DFT results

| compound | space group | case | method | remark | calculated band gap [eV] |
|---|---|---|---|---|---|
| Cs6 O1 Te2 | Fm-3m, No. 225 | - | r²SCAN | - | 2.1 |
| Cs2 H4 Mg1 | I4/mmm, No. 139 | - | mTASK | - | 7.0 |
| Au1 Ba2 | Cmce, No. 64 | - | HSE06 | - | 0.0 |
| In3 Ir2 Mg3 Ru1 | P-62m, No. 189 | - | MS-PBEl | - | 0.0 |
| Ca2Sn3Al | Cm | on the lattice of Ca2Ga3Al | HSE12 | - | 0.0 |
| alpha-LiAlO2 | R-3m | - | DD-RSH-CAM | - | 10.6 |
| Cu1 Ni2 Ru1 | P-6m2, No. 187 | -2.25% axial strain along [1-100] at fixed cross-section | HISS | - | 0.0 |
| Au1 Ca2 Ga3 | Cm, No. 8 | -2.4% uniaxial deformation along [001] | r2SCAN+SOC | - | 0.0 |
| Al4 As4 Bi1 In1 | R3m, No. 160 | - | HSE06 | - | 0.6 |
| Ca1 In2 Si2 | P-3m1, No. 164 | - | HSE06 | - | 0.0 |
| S8 Sn1 Ti2 Zr1 | P2/m, No. 10 | (001) plane strained biaxially by -0.75% | HSE06+D3(BJ) | - | 0.7 |
| Ba2 Bi1 O6 Sc1 | R-3, No. 148 | - | SCAN0 | doubtful | 4.9 |
| Ag2 Cd1 S1 Sn1 Te3 | Cm, No. 8 | -3% axial strain along [010] at fixed cross-section | GW (G0W0 from r2SCAN) | - | 0.6 |
| Be7 Cd1 S5 Se3 | P3m1, No. 156 | - | r²SCAN | - | 2.3 |
| Rb2KTlI4 | P2/m | -1.2% uniaxial strain along [100] | DD-r2SCANH | - | 5.6 |
| C6 Hf1 Nb3 Ta2 | P3m1, No. 156 | - | HSE06 | - | 0.0 |